Calculated properties

compound; space group; system; functional; remark; result
Ba2Ag2S2Se; C2/m; (001) slab, 5.9 Å thin film; PBEsol; -; calculated lowest direct band-gap energy E_dir 1.626 eV
Mg2TaN3; C2/m; -; HSE06; -; calculated VBM–CBM gap 2.12 eV
LaAlTaNbO8; P2; -; PBEsol; doubtful; hole effective mass (harmonic mean over directions) 1.266 m_0
KBr3; P-1; (110) slab, 10.9 Å thin film; HSE06; -; IP 7.16 eV